Formula, Case, Functional, Remark, Stable charge state across the InP band gap [e]
an O vacancy near the interface of Al2O3 on In-terminated InP(001), "3.3 Å into the amorphous Al2O3 from interface 2, the lower cation-terminated (001) face of InP against Al2O3, at a site bonded to 3 Al", hybrid DFT (HSE06), one site in one model; shallow levels aren't counted; a nearby site is lower; a lower state of another sort isn't counted; includes a wider rearrangement of the stack; a lower structure may be missing, 2